cubic AgPtScMg in F4̄3m by r2SCAN-L → E_f -0.68 eV atom⁻¹
trigonal Ti₂WTaC₄ in P3m1 by DFT (r2SCAN) → mass density 9.745 g cm⁻³, mean distance to the closest neighbouring atom 2.196 Å, a 2.999 Å, unit-cell parameter c 11.12 Å, mean bond length between the Ti site and its 6 nearest neighbours 2.219 Å
WMo8 in I4/mmm, +3.6% biaxial strain in the (100) plane by BEEF-vdW → density of electronic states g(E) within roughly 0.2 eV on either side of the Fermi level 0.669 states/eV per atom
tetragonal ScLaMg₆ in P4/mmm by DFT (LDA) → E_f -0.06 eV atom⁻¹
1T-platinum disulphide in P3̄m1, +0.75% shear strain between [1-100] and [0001] by DFT (LDA) → calculated smallest valence-to-conduction band gap at the same k-point 0.753 eV
cubic CdPd₂Zr in Fm3̄m by WC → calculated E_gap 0.00 eV
monoclinic TiWSiGe₃ in C2 by DFT (r2SCAN) → density of electronic states g(E) within roughly 0.4 eV on either side of the Fermi level 0.360 states/eV per atom
rhombohedral K₂ClBr in R3̄m by PET-OMAD-S (machine-learned potential) → volume per atom 32.7 Å³ per atom
orthorhombic Mn₂Fr₂BrCl₅ in Amm2 by DFT (r2SCAN) (remark: not the ground state) → conduction-band effective mass 1.68 mₑ
Rb2SCl6 in Fm-3m by PET-MAD-S 1.6 (machine-learned potential) → polycrystalline longitudinal elastic wave velocity vl 3.073 km s⁻¹, polycrystalline shear wave velocity 1.771 km s⁻¹, ΘD (elastic) 194.4 K
monoclinic CdAgI₃ in C2/m by DFT-PBEsol → volume per atom 34.5 Å³ per atom
monoclinic NbLa₂KO₆ in C2/m, +1.5% biaxial strain in the (010) plane by PET-OMat-S (machine-learned potential) → lowest zone-center optical phonon frequency (negative if imaginary) 84.16 cm-1